{"compound": "(11-20)-oriented C1 Mg1 S1 Sn1 surface", "space_group": "R3m", "system": "3.8 Å film", "method": "LDA", "surface energy per unit area [J m-2]": 0.67}